DFT results

formula; case; functional; remark; distance from the La atom to its nearest neighbour, As (charge +1) [Å]; displacement of the La atom from the lattice site (charge +1) [Å]; distance from the La atom to its nearest neighbour, As (charge 0) [Å]; displacement of the La atom from the lattice site (charge 0) [Å]
luzonite Ga0.75Al0.25As; point defect La_Al, ordered alloy; DD-RSH-CAM; this charge state isn't settled; 2.80; 0.71; 2.78; 1.08